Q: What does PBE give for the neutral v(Hf) defect in cubic Laves phase HfZn₂ (cell size N_atoms = 24) (remark: doubtful: the average over energy may be far from the value at the Fermi level itself, and can even change the other way)?
A: The electronic density of states near the Fermi level (within about 0.4 eV) is 0.724 states/eV per atom.

Q: What does PBE give for the P(C) defect in Si₄CGe₃ (Amm2, No. 38) (1 in every 4 substituted)?
A: The electronic density of states near the Fermi level (within about 0.4 eV) is 0.128 states/eV per atom.

Task: estimate the LAK result for RbWN₂F (P4/mmm, No. 123).
Answer: electronic density of states near the Fermi level (within about 0.4 eV) 0.320 states/eV per atom

Task: estimate the r²SCAN result for the neutral v(Ti) defect (site 1 of 2) in ordered Zr₀.₄Ti₀.₆N (R-3m, No. 166) (cell size N_atoms = 40).
Answer: electronic density of states near the Fermi level (within about 0.4 eV) 0.339 states/eV per atom

Q: What does PBEsol give for the neutral v(O) defect (site 2 of 6) in CaMn₂Si₄O₁₂ (C2, No. 5) (cell size N_atoms = 38)?
A: The electronic density of states near the Fermi level (within about 0.4 eV) is 0.066 states/eV per atom, the spin polarization ratio near the Fermi energy is 99.95 %, the total spin magnetic moment of the cell is 16 Bohr magnetons and the maximum local spin moment is 3.142 Bohr magnetons.

Task: estimate the r²SCAN result for a neutral Al-on-Ni antisite (8-fold site) in Ru2CoNi3Al6 (Cmmm) (36-atom cell).
Answer: electronic density of states near the Fermi level (within about 0.4 eV) 0.409 states/eV per atom

Q: What does PBE give for substitutional vanadium on the Ti site in delta-titanium dihydride (Fm-3m, No. 225) (1 in every 8 substituted) (remark: doubtful: the average over energy may be far from the value at the Fermi level itself, and can even change the other way)?
A: The electronic density of states near the Fermi level (within about 0.4 eV) is 0.498 states/eV per atom.

Task: estimate the PBE result for the neutral Pd(Pt) defect in PtPdSi (F-43m, No. 216) (cell size N_atoms = 24) (remark: doubtful).
Answer: electronic density of states near the Fermi level (within about 0.4 eV) 0.398 states/eV per atom

Task: estimate the PBE result for the Si(Al) defect (site 1 of 3) in ZnAl₆ (R-3m, No. 166) (1 in every 24 substituted).
Answer: electronic density of states near the Fermi level (within about 0.4 eV) 0.363 states/eV per atom

Task: estimate the PBEsol result for the neutral B(Co) defect (next to 3 B) in Cr23C6-type Co₂₃B₆ (cell size N_atoms = 29).
Answer: electronic density of states near the Fermi level (within about 0.4 eV) 1.080 states/eV per atom, spin polarization ratio near the Fermi energy -47.12 %, total spin magnetic moment of the cell 24.52 Bohr magnetons and maximum local spin moment 1.933 Bohr magnetons

Task: estimate the r²SCAN result for the neutral Rhᵢ defect in face-centered cubic metallic rhodium (cell size N_atoms = 27).
Answer: electronic density of states near the Fermi level (within about 0.4 eV) 1.277 states/eV per atom

Task: estimate the LAK result for a neutral Cu vacancy in Al2Cu (P-3m1) (27-atom cell).
Answer: electronic density of states near the Fermi level (within about 0.4 eV) 0.261 states/eV per atom

Q: What does PBEsol give for the neutral v(Ti) defect (12-fold site) in Ti₅Te₄ (I4/m, No. 87) (cell size N_atoms = 27)?
A: The electronic density of states near the Fermi level (within about 0.4 eV) is 0.823 states/eV per atom.

Task: estimate the PBEsol result for P substituting for Ge in SnGe (F-43m) (12.5% P).
Answer: electronic density of states near the Fermi level (within about 0.4 eV) 0.172 states/eV per atom

Task: estimate the r²SCAN result for ordered Hf₀.₆Zr₀.₄N (R-3m, No. 166).
Answer: electronic density of states near the Fermi level (within about 0.4 eV) 0.307 states/eV per atom

Task: estimate the LDA result for the neutral Cu(Sb) defect in permingeatite (Cu₃SbSe₄) (cell size N_atoms = 32).
Answer: electronic density of states near the Fermi level (within about 0.4 eV) 0.506 states/eV per atom

Q: What does r²SCAN give for Pt₃Ni₅Si₄ (P3m1, No. 156)?
A: The electronic density of states near the Fermi level (within about 0.4 eV) is 0.399 states/eV per atom.

Task: estimate the r²SCAN result for the As(Si) defect (next to 2 Si, 4 Ti and 2 Zr) in ordered Zr₀.₂₅Ti₀.₇₅Si₂ (Amm2, No. 38) (1 in every 24 substituted).
Answer: electronic density of states near the Fermi level (within about 0.4 eV) 0.301 states/eV per atom

Q: What does PBE give for the neutral Hᵢ defect in ScNbH₂ (Pmmm, No. 47) (cell size N_atoms = 32)?
A: The electronic density of states near the Fermi level (within about 0.4 eV) is 0.441 states/eV per atom.

Task: estimate the PBE result for the Te(P) defect (site 2 of 4) in GaAl₅As₂P₄ (Cm, No. 8) (1 in every 12 substituted).
Answer: electronic density of states near the Fermi level (within about 0.4 eV) 0.208 states/eV per atom

Task: estimate the PBEsol result for Ti₂NO (R-3m, No. 166).
Answer: electronic density of states near the Fermi level (within about 0.4 eV) 0.406 states/eV per atom

Task: estimate the PBEsol result for S substituting for B in YB2C2 (P4/mbm) (1 in 16).
Answer: electronic density of states near the Fermi level (within about 0.4 eV) 0.183 states/eV per atom

Q: What does GFN1-xTB (tight binding) give for a neutral Se-on-Mo antisite in NbMoSe4 (Cm) (36-atom cell)?
A: The electronic density of states near the Fermi level (within about 0.4 eV) is 0.652 states/eV per atom.

Q: What does r2SCAN+D3(BJ) give for the Ge(Sb) defect in Hf₃W₃Sb₂ (R32, No. 155) (Ge doping level: 12.5%)?
A: The electronic density of states near the Fermi level (within about 0.4 eV) is 0.506 states/eV per atom.

Task: estimate the LDA result for the (100) facet of PtNiGe₂ (Pmn2₁, No. 31) (3.6-Å-thick slab).
Answer: electronic density of states near the Fermi level (within about 0.4 eV) 0.503 states/eV per atom

Q: What does PBEsol give for the W(Hf) defect in ordered Hf₀.₅Ti₀.₅N (C2/m, No. 12) (W doping level: 25%)?
A: The electronic density of states near the Fermi level (within about 0.4 eV) is 0.367 states/eV per atom.

Q: What does LDA give for MnPdGe (P-62m, No. 189) (remark: doubtful)?
A: The electronic density of states near the Fermi level (within about 0.4 eV) is 0.507 states/eV per atom.

Task: estimate the SCAN result for Ge substituting for Si (next to 3 Ni and 6 Pd) in PdNiSi (P-62m) (16.7% Ge).
Answer: electronic density of states near the Fermi level (within about 0.4 eV) 0.261 states/eV per atom

Task: estimate the PBE result for the Se(B) defect in HfTiBN (R3m, No. 160) (Se doping level: 14.3%).
Answer: electronic density of states near the Fermi level (within about 0.4 eV) 0.261 states/eV per atom

Q: What does PBEsol give for the Ag(Cu) defect in NiCuAl₂ (P4/mmm, No. 123) (Ag doping level: 25%)?
A: The electronic density of states near the Fermi level (within about 0.4 eV) is 0.245 states/eV per atom.

Q: What does r²SCAN give for pyrite-type silicon diphosphide?
A: The electronic density of states near the Fermi level (within about 0.4 eV) is 0.102 states/eV per atom.

Task: estimate the rev-vdW-DF2 result for Ge₅Si₂C (P3m1, No. 156).
Answer: electronic density of states near the Fermi level (within about 0.4 eV) 0.098 states/eV per atom